Crystal; Space group; System; Theory; Remark; Result; experiment
Pt4 Ta3; I4/mmm; -; rSCAN; doubtful: it includes the strain energy of another functional's geometry; formation energy -0.72 eV/atom; -
Ca2Au4AgSn3; P-4m2; -; DFT-PBEsol; -; "density 9.681 g/cm³; mean distance to the nearest neighbour 2.812 Å; lattice constant a 4.401 Å; lattice constant c 11.79 Å; mean distance from the Ca site to its 16 nearest neighbours 3.528 Å"; -
Al1 As4 Ga1 In8 P6; C2; -; DFT-r2SCAN; -; "density 4.861 g/cm³; mean distance to the nearest neighbour 2.534 Å; lattice constant a 5.889 Å; lattice constant b 29.57 Å; lattice constant c 5.889 Å; β of the conventional cell 90.15 °"; -
CaMn3SiGe3O12; R-3; -; DFT-PBEsol; not the ground state; "shear modulus (Hill average) 116.4 GPa; Young's modulus (Hill average) 293.5 GPa; elastic constant C11 363.8 GPa; elastic constant C12 128.3 GPa; elastic constant C13 122.2 GPa; elastic constant C33 370.6 GPa"; -
Cr1 W1 Zr10; P-1; under biaxial strain of -1.6% in the (001) plane; HISS; -; density of states within about 0.4 eV of the Fermi level 0.916 states/eV per atom; -
Ag5FCl4; I4/mmm; -; DFT-r2SCAN; -; "lattice constant a 8.997 Å; lattice constant c 5.266 Å; density 5.455 g/cm³; mean distance to the nearest neighbour 2.536 Å; shortest distance from F to its first shell of neighbours 2.434 Å; longest distance from F to its first shell of neighbours 2.633 Å"; -
Cu1 Ni1 Sn1; Imma; at 4.5 GPa; DFT-r2SCAN; -; volume 13.9 Å³/atom; -
Al5 Co1 Ti3 W1; P4mm; -; N12; -; density of states within about 0.2 eV of the Fermi level 0.767 states/eV per atom; -
I2 Sr2 Te1; R-3m; -; r2SCAN+D3(BJ); -; bulk modulus 16 GPa; -
Al7 Co1 Mo1 Nb2; Cm; -; DFT-PBEsol; -; "density of states within about 0.4 eV of the Fermi level 0.459 states/eV per atom; shear modulus (Hill average) 75.92 GPa; Young's modulus (Hill average) 193.9 GPa; Poisson's ratio (Hill average) 0.277; longitudinal speed of sound in a polycrystal 6.794 km/s; transverse speed of sound in a polycrystal 3.771 km/s"; -
Mg2Cd3Se5; I-4m2; -; DFT-HSE06; -; "theoretical smallest direct gap 2.203 eV; shear modulus (Hill average) 16.81 GPa; Young's modulus (Hill average) 45.32 GPa; elastic constant C11 77.57 GPa; elastic constant C12 29.17 GPa; elastic constant C13 42.97 GPa"; -
C16H11BrO; P1; -; TM; doubtful: it includes the strain energy of another functional's geometry; formation energy -0.08 eV/atom; -
anosovite-type Ta3N5; -; +1.5% uniaxial deformation along [100]; DFT-r2SCAN; -; "longest distance from N to its first shell of neighbours 2.262 Å; mean transverse strain -0.517 %"; -
B4 Nb3; Immm; -; HSE12s; -; theoretical band gap 0.00 eV; band gap 0 eV (metallic, no gap)
Au1 Ge1 In1 Se4; I-4; -; DFT-PBEsol; -; volume 25.2 Å³/atom; -
Mn1 S2 Se2 V2; C2/m; all spins aligned parallel; DFT-HSE06; -; theoretical band gap 0.00 eV; -
Ba1 Mo1 S4; I41/a; under biaxial strain of +1.6% in the (001) plane; DFT-PBEsol; -; "energy relative to the unstrained cell 1.782 meV/atom; mean in-plane stress, positive in tension 0.707 GPa"; -
Ag1 Ge2 Ti1; P4/nmm; -; HSE03; -; theoretical band gap 0.00 eV; -
Ca1 Fe5; P6/mmm; -; DFT-r2SCAN; -; volume 15.4 Å³/atom; -
Hf1 S6 Se2 Zr3; R-3m; -; DFT-PBEsol; doubtful: the gap is so narrow that the bands may be crossed or inverted; theoretical smallest direct gap 0.038 eV; -
Al1 Ba3 O6 Sc1; Cmmm; -; vdW-DF2; -; hole mass (harmonic mean over directions) 1.399 m_e; -
Mg5 S1 Se1 Te3; R3m; -; DFT-r2SCAN; -; mean electron effective mass 0.24 m_e; -
O3 V1 Y1; Pm-3m; -; DFT-PBEsol; -; "density of states within about 0.2 eV of the Fermi level 0.528 states/eV per atom; spin polarisation near the Fermi level 16.70 %"; -
MgY2Ni4Si3; P-4m2; +1% biaxial strain in the (110) plane; HSE12; -; density of states within about 0.2 eV of the Fermi level 0.329 states/eV per atom; -
SeO2; Pmc21; +1% biaxial strain in the (010) plane; DSH; -; "onset of strong absorption (10 per μm) 6.970 eV; reflectance at 589 nm 9.666 %; refractive index at 589 nm 1.902; extinction coefficient at 589 nm 0.000; refractive index at 193 nm 2.438; extinction coefficient at 193 nm 0.000"; unstrained SeO2 (P42/mbc): refractive index 1.76 (at 589 nm)
cubic perovskite SrTiO3; -; under biaxial strain of -2.4% in the (111) plane; mBEEF; -; "energy relative to the unstrained cell 18.15 meV/atom; mean in-plane stress, positive in tension -9.926 GPa"; -
SrPbZn2O2S2; P3m1; -1.2% uniaxial strain along [11-20]; DD-r2SCANH; -; "onset of strong absorption (10 per μm) 4.418 eV; reflectance at 589 nm 15.97 %; refractive index at 589 nm 2.331; extinction coefficient at 589 nm 0.000; refractive index at 193 nm 2.628; extinction coefficient at 193 nm 0.994"; -
LaCuSb2O7Cl; P4/mmm; -; DFT-PBEsol; -; "spin polarisation near the Fermi level -21.89 %; largest spin moment on one atom 0.575 μB"; -
Cr1 O8 Sn2 Ta1; Immm; -; DFT-PBEsol; -; bulk modulus 210 GPa; -
Al3 In1 P2 Sb2; Cmm2; -; DFT-r2SCAN; -; "lattice constant a 8.325 Å; lattice constant b 8.392 Å; lattice constant c 5.935 Å; density 4.014 g/cm³; mean distance to the nearest neighbour 2.501 Å"; -
Ag3 Ga2 Ti5; P3m1; -; rev-vdW-DF2; doubtful: it includes the strain energy of another functional's geometry; formation energy -0.05 eV/atom; -
CoNiCu; P3m1; -; DFT-PBEsol; -; volume 10.7 Å³/atom; -